We ran AFQMC on cohesion (against r²SCAN) on tetragonal PbZrO₄ in I4₁/a and found that its ΔE_coh (AFQMC − DFT) is 0.19 eV atom⁻¹.

When AlHS in Pnnm is calculated with AFQMC on cohesion (against r²SCAN+rVV10), the ΔE_coh (AFQMC − DFT) is -0.03 eV atom⁻¹.

When cubic antiperovskite Mg₃AsN is calculated with AFQMC on cohesion (against r²SCAN), the ΔE_coh (AFQMC − DFT) is -0.04 eV atom⁻¹.

When cubic rubidium aluminate (RbAlO₂) in Fd3̄m is calculated with AFQMC on cohesion (against r²SCAN), the ΔE_coh (AFQMC − DFT) is 0.01 eV atom⁻¹.

When tetragonal LiZn₂InSe₄ in I4̄2m is calculated with AFQMC on cohesion (against r²SCAN+rVV10), the ΔE_coh (AFQMC − DFT) is -0.10 eV atom⁻¹.

We ran AFQMC on cohesion (against r²SCAN) on hexagonal dirubidium telluride (Rb₂Te) in P6₃/mmc and found that its ΔE_coh (AFQMC − DFT) is 0.02 eV atom⁻¹.

We ran AFQMC on cohesion (against r²SCAN) on cubic KTl₂ScF₆ in Fm3̄m and found that its ΔE_coh (AFQMC − DFT) is 0.02 eV atom⁻¹.

We ran AFQMC on cohesion (against r²SCAN) on tetragonal aluminum orthoarsenate (AlAsO₄) in I4₁md and found that its ΔE_coh (AFQMC − DFT) is 0.05 eV atom⁻¹.

When zircon-type ScPO4 in I41/amd is calculated with AFQMC on cohesion (against r²SCAN), the ΔE_coh (AFQMC − DFT) is -0.01 eV atom⁻¹.

When trigonal SrCa₂O₃ in P3̄m1 is calculated with AFQMC on cohesion (against r²SCAN), the ΔE_coh (AFQMC − DFT) is -0.15 eV atom⁻¹.

We ran AFQMC on cohesion (against r²SCAN) on tetragonal caesium azide in I4/mcm and found that its ΔE_coh (AFQMC − DFT) is -0.02 eV atom⁻¹.

We ran AFQMC on cohesion (against r²SCAN) on zinc-blende AlP in F-43m and found that its ΔE_coh (AFQMC − DFT) is 0.08 eV atom⁻¹.

We ran AFQMC on cohesion (against r²SCAN) on calcite-type gallium orthoborate and found that its ΔE_coh (AFQMC − DFT) is -0.01 eV atom⁻¹.

When KInO2 in R-3m is calculated with AFQMC on cohesion (against r²SCAN+rVV10), the ΔE_coh (AFQMC − DFT) is -0.10 eV atom⁻¹.

When orthorhombic magnesium silicon nitride in Pna2₁ is calculated with AFQMC on cohesion (against r²SCAN), the ΔE_coh (AFQMC − DFT) is 0.03 eV atom⁻¹.

We ran AFQMC on cohesion (against r²SCAN) on cubic cesium tetrathioarsenate (Cs₃AsS₄) in I4̄3m and found that its ΔE_coh (AFQMC − DFT) is 0.10 eV atom⁻¹.

When trigonal Mg₂ZnAs₂ in P3m1 is calculated with AFQMC on cohesion (against r²SCAN), the ΔE_coh (AFQMC − DFT) is -0.06 eV atom⁻¹.

When cubic lead(II) titanate in Pm3̄m is calculated with AFQMC on cohesion (against r²SCAN), the ΔE_coh (AFQMC − DFT) is -0.08 eV atom⁻¹.

When LiAsTeO6 in P-31c is calculated with AFQMC on cohesion (against r²SCAN), the ΔE_coh (AFQMC − DFT) is 0.01 eV atom⁻¹.

We ran AFQMC on cohesion (against r²SCAN) on rhombohedral Ba₂Mg(BO₃)₂ in R3̄m and found that its ΔE_coh (AFQMC − DFT) is -0.07 eV atom⁻¹.

We ran AFQMC on cohesion (against r²SCAN) on rosiaite-type lead metaantimonate and found that its ΔE_coh (AFQMC − DFT) is 0.03 eV atom⁻¹.

We ran AFQMC on cohesion (against r²SCAN) on hexagonal KGeP in P6₃mc and found that its ΔE_coh (AFQMC − DFT) is 0.06 eV atom⁻¹.

When tetragonal Li₂BaSiTe₄ in I4̄2m is calculated with AFQMC on cohesion (against r²SCAN+rVV10), the ΔE_coh (AFQMC − DFT) is -0.10 eV atom⁻¹.

We ran AFQMC on cohesion (against r²SCAN+rVV10) on anti-Ruddlesden-Popper Sr₄Sb₂O in I4/mmm and found that its ΔE_coh (AFQMC − DFT) is -0.24 eV atom⁻¹.

We ran AFQMC on cohesion (against r²SCAN) on pseudocubic Si₃P₄ in P4̄3m and found that its ΔE_coh (AFQMC − DFT) is 0.09 eV atom⁻¹.

We ran AFQMC on cohesion (against r²SCAN) on tetragonal Mg₄TeSe₂S in P4̄m2 and found that its ΔE_coh (AFQMC − DFT) is 0.00 eV atom⁻¹.

We ran AFQMC on cohesion (against r²SCAN+rVV10) on tetragonal CdGaAlSe₄ in I4̄ and found that its ΔE_coh (AFQMC − DFT) is -0.10 eV atom⁻¹.

When NaPbF3 in R3c is calculated with AFQMC on cohesion (against r²SCAN), the ΔE_coh (AFQMC − DFT) is 0.06 eV atom⁻¹.

We ran AFQMC on cohesion (against r²SCAN) on orthorhombic LiSi₂N₃ in Cmc2₁ and found that its ΔE_coh (AFQMC − DFT) is 0.08 eV atom⁻¹.

When cubic strontium silicofluoride (SrSiF₆) in Fm3̄m is calculated with AFQMC on cohesion (against r²SCAN), the ΔE_coh (AFQMC − DFT) is -0.03 eV atom⁻¹.

When tetragonal KInTe₂ in I4/mcm is calculated with AFQMC on cohesion (against r²SCAN+rVV10), the ΔE_coh (AFQMC − DFT) is -0.12 eV atom⁻¹.

When monoclinic Mg₂Sn₂As₃P in C2 is calculated with AFQMC on cohesion (against r²SCAN+rVV10), the ΔE_coh (AFQMC − DFT) is -0.11 eV atom⁻¹.